Computed values

RhSi (No. 62), vacancy-mediated migration of Na, on Si's site, paired with a vacancy of Si, axes b < a < c
functional: r2SCAN
Bader charge of Na (in the lowest state): 0.79 e
magnetic moment of Na (in the lowest state): 0 μB
relaxation volume (in the lowest state): 1.2 Å³
shortest Na-Rh distance (in the lowest state): 2.60 Å
shortest Na-Si distance (in the lowest state): 3.05 Å

Ta2C (No. 164), Na_i diffusion
functional: r2SCAN
Bader charge of Na (at the transition state): 0.63 e
magnetic moment of Na (at the transition state): 0 μB
relaxation volume (at the transition state): 17.8 Å³
shortest Na-Ta distance (at the transition state): 2.18 Å
shortest Na-C distance (at the transition state): 2.37 Å